Simulation summary

formula & space group & system & method & electron affinity [eV] \\
\hline
tetragonal SnCd₄S₅ & I4/mmm & (100) surface, 7.7 Å slab & SOGGA & 4.5 \\
orthorhombic Hg₂MgS₃ & Imm2 & (010) surface, 12.3 Å slab & HSE06 hybrid DFT & 4.6 \\
RbBS₂ & - & slab model of the (112̄0) surface, thickness: approx. 8 Å & vdW-DF-C09 & 1.2 \\
orthorhombic BiVO₃ & Pnma & (100) surface, 11.2 Å slab & MS-B86bl & 3.4 \\